Simulation summary

## MoRb2Se4 [No. 62]
r2SCAN+rVV10 results
calculated band gap: 1.34 eV

## W2LiNaN2F8 [No. 5]
DFT-HSE06 results
calculated band gap: 4.30 eV

## RbHgScTe3 [Cmcm]
DFT-HSE06 results
calculated band gap: 1.47 eV

## Ag2CsPS4 [No. 5]
DFT-PBEsol results
calculated band gap: 1.47 eV

## Zr3N4 [R-3m]
DFT-HSE06 results
calculated band gap: 1.90 eV
measured: Zr3N4 (cubic Th3P4 type, I-43d): band gap = 1.6 eV (direct; spectroscopy combined with theory, soft X-ray spectroscopy)

## Mn2CaAs2 [No. 164]
DFT-r2SCAN results
calculated band gap: 0.39 eV

## LiCaCo4Si4 [P4/mmm]
DFT-r2SCAN results
calculated band gap: 0.00 eV

## CuNa2KO2 [No. 107]
r2SCAN+rVV10 results
calculated band gap: 2.01 eV